- decomposition of HCOOH* to HCOO* + H* over Rh(211) in the presence of coadsorbed cyclopentadienyl (Cp) at 1.7 nm⁻², slab area 1.78 × 10⁻¹⁴ cm² per cell: harmonic transition-state theory on r²SCAN+rVV10//rev-vdW-DF2 (remark: the same calculation in rev-vdW-DF2 missed its lab check on clean surfaces' barriers; the search may have missed a lower arrangement of the layer; any barrier to entering the layer is left out; the slab's lower magnetic state isn't used) log10(sr) at 300 °C, with sr the reactive sticking coefficient without blocking by the layer 0.0